hydroxylated monoclinic HfO2(-111), with 2.3 terminal OH and 2.3 bridging OH per nm², surface Hf atom (bonded to 6 O, and to Br of the adsorbate; 1.5 Å below the adsorbate-free surface's top heavy atom; one of 2 alike) beside intact adsorbed SiBr4, coverage 0.76 per nm² by HSE06 ΔSCF on r2SCAN+rVV10 geometries (remark: its lab check passed, but had no case like this; partly dissociated, with a bond stretched by over 18%; its calibration, in a metal, may not carry over; at best metastable, as a reacted form is lower; less sure for a transition metal in a compound) -> BE(Hf 4f7/2) relative to E<sub>vac</sub> of the surface prior to adsorption (single-line experimental calibration) 21.62 eV
Si<sub>0.5</sub>Ge<sub>0.5</sub>(100) with OH on the Si atom and H on the Ge atom of every dimer, alternating sides along the row, band of the Si-O stretch of OH bonded to Si (2 modes per cell) at the reacting site after the step O-H* + MoO2Cl2 → O-MoO2Cl* + HCl, simulation cell of 1.2 nm² by PBEsol (remark: one random arrangement of the alloy; the product may have lower forms) -> intensity-weighted average harmonic wavenumber 815 1/cm
PtAl<sub>2</sub> in Fm-3m, P<sub>i</sub> defect, P pushes one Pt aside and takes its lattice position, PH<sub>3</sub>/H<sub>2</sub> atmosphere at 1 bar of each gas, barring compound formation by r2SCAN (remark: not checked against measurements; the lowest interstitial has a host atom off its site, which may take a high barrier to reach; in the undisturbed crystal it would dissolve less, bind to vacancies much more strongly and perhaps move faster; beyond the dilute limit, so only a formal value) -> log₁₀ c<sub>eq</sub> (dissolved P atoms per host atom, T = 100 °C) 1.6, log₁₀ c<sub>eq</sub> (dissolved P atoms per host atom, T = 400 °C) 1.5, log₁₀ c<sub>eq</sub> (dissolved P atoms per host atom, T = 800 °C) 1.7
tetragonal PbTiO<sub>3</sub>(001) film (space group P4mm) between two short-circuited SrO-terminated SrRuO<sub>3</sub>(001) electrodes, 17 cation planes thick, ending in TiO2, cubic perovskite SrRuO3 strained to fit the film, abrupt single-domain model, with Nb in place of all the outermost cations at its top interface, polarized away from the top interface, at the interface that the polarization points away from by r2SCAN+rVV10 (remark: not checked against measurements) -> number of contacts per unit area between film Nb and electrode O atoms 6.6 per nm², minimum distance between Nb in the film and O in the electrode 2.04 angstrom, average Nb(film)–O(electrode) contact distance 2.04 angstrom, number of contacts per unit area between film O and electrode Sr atoms 26.6 per nm², minimum distance between O in the film and Sr in the electrode 2.82 angstrom, average O(film)–Sr(electrode) contact distance 2.82 angstrom
gaseous NbF4(NHtBu), name: (tert-butylamido)tetrafluoroniobium by binary-encounter-Bethe (BEB) theory on Hartree-Fock orbitals with an ωB97M-V threshold (remark: not checked against measurements) -> total electron-impact ionization cross section at 100 eV 18.3 Å², total electron-impact ionization cross section at 200 eV 15.8 Å², total electron-impact ionization cross section at 500 eV 9.95 Å², total electron-impact ionization cross section at 1000 eV 6.21 Å²
diamond cubic Si in Fd-3m, N on Si's site next to interstitial O, net spin 1 μB at charge 0 and 0 μB at charge -1 by HSE06 (remark: such values missed their lab check) -> PL FWHM (0 K, hole capture, initial charge -1) 0.20 eV
single tin adatom on a bare ZrN(100) surface by transition-state theory on r2SCAN+rVV10 (remark: this method missed its lab check on barriers; the program warned about an electronic state) -> k<sub>hop</sub> per path along the easiest direction (T = 25 °C) 6.2e-13 s⁻¹, k<sub>hop</sub> per path along the easiest direction (T = 100 °C) 6e-08 s⁻¹, k<sub>hop</sub> per path along the easiest direction (T = 250 °C) 0.029 s⁻¹, k<sub>hop</sub> per path along the easiest direction (T = 400 °C) 41 s⁻¹
low-cristobalite SiO<sub>2</sub>(101) (single-silanol coverage: 4.9 nm⁻²), gain peak (mostly the antisymmetric C-H stretch of CH3 bonded to N; the higher in wavenumber of 2 such) in the infrared difference spectrum (after less before, reacting groups only, field normal to the surface, 20 cm-1 line width) of the step O-H* + HfCp(NMe2)3 → O-Hf(C5H5)(NMe2)2* + HNMe2, simulation cell of 1.6 nm² by r2SCAN+rVV10 (remark: such values missed their lab check in r2SCAN+rVV10; the product may have lower forms) -> band position (harmonic approximation) 3109 1/cm
bare (0001)-oriented cobalt surface, surface Co atom (bonded to 9 Co, and to O of the adsorbate; level with the adsorbate-free surface's top heavy atom; one of 3 alike) beside reacted SOCl2 (split into S (on Co), O (on Co) and 2 × Cl (on Co)), 1.19 nm⁻² coverage by RPBE ΔSCF on r2SCAN+rVV10 geometries (remark: other products may be lower; about the mean of a spin-split line) -> ΔE<sub>B</sub>(Co 2p3/2) relative to the substrate line 0.02 eV
the reaction Rh(CH2CHCH2)3* → Rh(CH2CHCH2)2* + CH2CHCH2* on Rh(211) precovered with 7.9 NH per nm², 1.78 nm² cell by RPBE//rev-vdW-DF2 (remark: an adsorbed state may be short-lived; the reactant is unbound in this method, so this means little) -> activation barrier relative to the adsorbed reactant 0.19 eV
NbAs in I4<sub>1</sub>md, unsupported 2.95-nm-thick nanosheet with (001) faces, made, asymmetric slab of 20 atomic layers, Nb-terminated top surface, T = 300 K, transport along the lower-conductivity in-plane <100> direction by PBEsol on rescaled r2SCAN geometries (remark: not checked against measurements) -> ballistic Landauer conductance per unit width at μ − E<sub>F</sub> = -0.2 eV 13.1 G₀/nm, ballistic Landauer conductance per unit width at μ − E<sub>F</sub> = -0.1 eV 11.4 G₀/nm, ballistic Landauer conductance per unit width at μ − E<sub>F</sub> = +0.1 eV 6.59 G₀/nm, ballistic Landauer conductance per unit width at μ − E<sub>F</sub> = +0.2 eV 6.31 G₀/nm
molybdenum-doped cubic-phase SrTiO<sub>3</sub> (Pm-3m) (Mo on 3.7% of Ti sites, 6.2×10²⁰ Mo atoms per cm³), periodic array of neutral dopants, at the undoped r2SCAN lattice, site symmetry 4/mmm, no spin-orbit coupling by TASK on r2SCAN geometries (remark: not checked against measurements; another form is close in energy, and other methods may prefer it; the conduction band edge is ill-defined) -> energy shift upon doping of the lowest majority-spin level of the split conduction band minimum -0.634 eV, spectral weight of the lowest majority-spin level of the split conduction band minimum 18 %, doping-induced conduction band edge shift ΔE<sub>c</sub> for the second split level from the bottom (majority spin) -0.344 eV, spectral weight of the second-lowest level into which the conduction band edge splits, majority spin 13 %, doping-induced shift of the third-lowest level into which the conduction band edge splits, majority spin 0.038 eV, majority-spin spectral weight of the third-lowest split conduction-band-edge level 61 %
interstitial H in amorphous In-Ga-Zn oxide (In:Ga:Zn = 5:1:3), mean over samples, Fermi level at the conduction band minimum, against ½H2 by HISS (remark: a learned potential made the glass; the activation energy is too high, to judge by measurements) -> E<sub>form</sub>,min + E<sub>mig</sub> (long-range), charge +1 0.32 eV
gas-phase abstraction reaction of HfCl<sub>4</sub> with GeH<sub>3</sub> to give HfCl<sub>3</sub> and GeH<sub>3</sub>Cl by transition-state theory with Eckart tunneling on PBE0-D3(BJ)//ωB97X-D3(BJ) (remark: not checked against measurements; a lower saddle may exist; strong spin-orbit coupling is left out) -> log10 of the high-pressure-limit rate constant (cm³ molecule⁻¹ s⁻¹) at 100 °C -22.5, log10 of the high-pressure-limit rate constant (cm³ molecule⁻¹ s⁻¹) at 200 °C -20.5, log10 of the high-pressure-limit rate constant (cm³ molecule⁻¹ s⁻¹) at 300 °C -19.2, log10 of the high-pressure-limit rate constant (cm³ molecule⁻¹ s⁻¹) at 400 °C -18.3
W_Si in the vicinity of the SiO<sub>2</sub>/Si<sub>3</sub>N<sub>4</sub> heterointerface, 1.2 Å into the amorphous SiO2 from interface 2, at a site bonded to 1 N + 3 O, Fermi level at the VBM of amorphous Si3N4, against bcc W and Si by HSE06 (remark: one site in one model; a hybrid's energy for a metal is a doubtful reference; not checked against measurements) -> formation energy of the defect with charge q = +2 3.07 eV, formation energy of the defect with charge q = +1 2.71 eV, formation energy of the defect with charge q = 0 4.48 eV
c-BN, V<sub>B</sub>–C<sub>N</sub> complex, charge 0, C3v symmetry, atom: the defect's C, with 3 B as neighbours by PBEsol at r2SCAN's lattice -> Einstein frequency along the stiffest axis (all other atoms fixed) 954 1/cm
baddeleyite (ZrO<sub>2</sub>), Sr<sub>Zr</sub>–C<sub>O</sub> complex, charge state 0, at the O site coordinated by 3 Zr at 2.05–2.16 Å by r2SCAN -> Bader effective charge of an individual O atom at a distance of 2.3 Å from the defect center -1.25 e, Bader effective charge of an individual Zr atom at a distance of 2.5 Å from the defect center 2.47 e, Bader effective charge of an individual O atom at a distance of 2.5 Å from the defect center -1.29 e, partial charge q from Bader analysis of one O atom 2.6 Å away from the defect center, the lower in signed value of 2 types there -1.28 e, net Bader charge of one oxygen atom located 2.6 Å from the center of the defect, for the higher-valued of 2 kinds of site there -1.22 e, Bader effective charge of an individual Zr atom at a distance of 2.6 Å from the defect center 2.58 e
Y diffusion along the coincidence interface of Rh(111) with Al-terminated α-Al<sub>2</sub>O<sub>3</sub>(0001), 3:1 heterointerface supercell, azimuthal angle 30°, misfit strain of -2.2% and -2.2% accommodated in Al<sub>2</sub>O<sub>3</sub> by RPBE (remark: the same calculation in r2SCAN missed its lab check; an idealized interface; the cell's two interfaces act on each other across the thin layer) -> substitutional Y energy relative to the most stable Y site there 0.08 eV, relative energy of the substitutional Y–vacancy pair on Rh sites, referenced to the most stable Y state there 0.00 eV
2×1-reconstructed clean Ge(001), reaction H2S(g) → SH* + H* (dissociative adsorption) at neighbouring atoms of two dimers in one row (bare Ge and bare Ge), surface supercell of 2.56 nm² by rev-vdW-DF2//r2SCAN+rVV10 (remark: r2SCAN+rVV10 missed its lab check on barriers) -> activation energy with respect to the adsorbed reactant 0.26 eV, E<sub>TS</sub> relative to separated reactants -0.41 eV, energy barrier of the reverse step 0.78 eV
Mo at the (310)[001] Σ5 STGB of bcc W, substitutional at W site, 6.3 solute atoms/nm² by PBEsol + SOC + Landauer transport (remark: the same calculation in r2SCAN missed its lab check on pure metals' clean boundaries; may not be converged) -> solute-induced increase in specific grain boundary resistance -0.080 fΩ m², resistance-area product 1.16 fΩ m², mean electron reflectivity 48.4 %, Landauer conductance per unit area 0.4162 ×10¹⁵ S/m²
C on Si's site with added H near the interface of SiO2 on the polar faces of 4H-SiC, 1.4 Å into the 4H-SiC from interface 2, the C face, (000-1), of 4H-SiC against SiO2 by r2SCAN (remark: one site in one model; includes a wider rearrangement of the stack; not checked against measurements) -> binding energy of H relative to the gas-phase atom (Fermi energy at the valence-band maximum of 4H-SiC, positive if favourable) 2.66 eV
formation of SiH<sub>2</sub>N(C(CH<sub>3</sub>)(NCH(CH<sub>3</sub>)<sub>2</sub>))(CH(CH<sub>3</sub>)<sub>2</sub>)* and H* from SiH<sub>3</sub>N(C(CH<sub>3</sub>)(NCH(CH<sub>3</sub>)<sub>2</sub>))(CH(CH<sub>3</sub>)<sub>2</sub>)* on the CoSi<sub>2</sub>(110) surface terminated by Co and Si atoms by optB88-vdW//rev-vdW-DF2 (remark: not checked against measurements; a lower, chelated state may have been missed) -> reaction energy relative to isolated adsorbed species, without coadsorbate interactions -1.30 eV
amorphous InGaZnO4 (cooled at 3 K/ps), O atom (bonded to 2 In and 1 Ga; 2.79 Å from the defect) at an O vacancy (charge 0; the missing O was bonded to 2 In and 1 Ga; nearest metals In at 1.4 Å, In at 2.3 Å, Ga at 2.4 Å, In at 3.1 Å and Zn at 3.2 Å) by HSE06 on r2SCAN geometries (remark: such values missed their lab check; a learned potential made the glass) -> ¹⁷O quadrupole coupling constant (C_Q) 5.41 MHz
amorphous In-Ga-Zn oxide (In:Ga:Zn = 2:3:1), O atom (bonded to 3 In and 1 Zn at 1.97 to 2.36 Å), defect-free, quenched sample 6 by LAK on r2SCAN geometries (remark: such values missed their lab check; a learned potential made the glass) -> ¹⁷O quadrupole coupling constant (C_Q) -1.59 MHz